First-principles data

ordered W₀.₅Mo₀.₅N (P3m1, No. 156), Ti atom occupying a Mo lattice site (site 2 of 2), substituted fraction x = 1/8 by DFT (PBEsol) -> lattice constant a 2.835 Å, lattice constant c 11.38 Å, mean distance from the doped site to its 6 nearest neighbours 2.183 Å, change in volume per atom -0.291 %